[PBEsol] ordered AlAs0.5P0.5 (P4/mmm, tetragonal) (remark: doubtful): mean density of states in a window of roughly ±0.4 eV centred on EF = 0.340 states/eV per atom
[LDA] InGaO3 (P63/mmc): calculated max. energy gap near EF = 1.184 eV, calculated energy gap between occupied and unoccupied states = 1.184 eV; vs experimental value: InGaO3 (β-Ga2O3 type, C2/m): band gap = 3.3 eV (approximate)
[PBEsol] ordered ZnSe0.5Te0.5 (P3m1, trigonal): mean atomic volume = 25 Å3/atom
[r²SCAN] Cu2Sb-type MnAlGe (P4/nmm), (100) surface, 9.6 Å film: net magnetization = 0.9 μB/atom
[PBEsol] (11-20)-oriented ordered Mg0.5Zn0.5O surface (P3m1, trigonal), 6.5 Å thick film: average nearest-neighbor distance = 1.908 Å, film thickness (nucleus to nucleus) = 4.997 Å, minimum interatomic distance = 1.868 Å
[PBEsol] (010)-oriented ordered Na0.5Li0.5YSe2 surface (C2/m, monoclinic), 8.1 Å thick film: surface energy per unit area = 0.8 J/m^2
[PET-MAD-S 1.6 (machine-learned potential)] LuScAsP (I-4m2, tetragonal): bulk modulus K = 91 GPa
[PBE] (11-20)-oriented ordered CdS0.6Se0.4 surface (R-3m, rhombohedral), 5.9 Å thick film: mean density of states in a window of roughly ±0.2 eV centred on EF = 0.380 states/eV per atom
[PBEsol] Ag2NiSn (P4/nmm, tetragonal): formation energy per atom = -0.1 eV per atom
[r²SCAN+D3(BJ)] Ca2Si (Fm-3m), (111) surface, 12.4 Å film: calculated minimum direct energy gap = 0.983 eV; vs experimental value: bulk Ca2Si (Pnma): band gap = 0.9 eV (298 K)
[PBE] InAl2Sb3 (P3m1), (11-20) surface, 8.8 Å film: electron affinity χ = 4.0 eV
[PBE] ordered Si0.5Ge0.5 (Cmc21, orthorhombic): maximum phonon frequency at Γ (simulation cell) = 399.1 1/cm
[HSE03] (11-20)-oriented LaAuO2 surface (R-3m, rhombohedral), 7.8 Å thick film: calculated bandgap energy = 3.4 eV
[PBE] CoAuC2Se2 (Pc), (010) surface, 11.3 Å film: surface energy per unit area = -0.2 J/m^2
[PBE+D3(BJ)] (11-20)-oriented CdSnSbBi surface (R3m, rhombohedral), 9.4 Å thick film (remark: doubtful): WF = 4.2 eV
[PBE+D3(BJ)] SnPtS3Se (Pm, monoclinic), two-dimensional (2D) nanosheet, 2 monolayers: electron effective mass m* = 0.72 m_e
[PBE] (11-20)-oriented CuPt-ordered In0.5Ga0.5Sb surface, 6.8 Å thick film: electron affinity χ = 4.4 eV
[SevenNet-0 (machine-learned potential)] (100)-oriented GeTiO4 surface (Cmmm, orthorhombic), 6.5 Å thick film: surface energy per unit area = 0.3 J/m^2
[PET-OMat-S+D3(BJ) (machine-learned potential)] Sn3S2Se4 (Cm, monoclinic) (remark: without LO-TO splitting): maximum zone-center phonon frequency (no LO-TO splitting) = 295 1/cm
[SevenNet-l3i5 (machine-learned potential)] ordered Hg0.125Zn0.875Se0.875S0.125 (Pm, monoclinic): arithmetic mean of the Voigt and Reuss shear moduli = 19.92 GPa, Young's modulus E in the Hill approximation = 53.38 GPa, maximum phonon frequency at Γ (simulation cell) = 274.7 1/cm, formation energy referenced to the Pm phases of HgZn7S8 and HgZn7Se8 = 3.111 meV per atom
[PBEsol] RbAuS (Cmcm), (100) surface, 16.5 Å film: calculated bandgap energy = 1.8 eV
[PBEsol] ordered Cd0.5Hg0.5Se0.5Te0.5 (R3m, rhombohedral), aluminum incorporated on the cadmium sublattice, substitution level 1/7: substitutional energy = 0.3 eV
[LDA] TaPbSe2 (P-6m2, hexagonal): formation energy per atom = -0.7 eV per atom
[r²SCAN] ordered Si0.5Sn0.5 (F-43m, cubic), neutral vacant silicon site, 32-atom simulation cell, Sn-rich chemical potentials (remark: doubtful: it includes the strain energy of another functional's geometry): ΔEf = 2.4 eV